Computed values

formula & space group & functional & theoretical E$_{gap}$ [eV] \\
\hline
Ca$_{5}$Ti$_{2}$N$_{6}$ & C2/c, #15 & hybrid DFT (HSE06) & 2.8 \\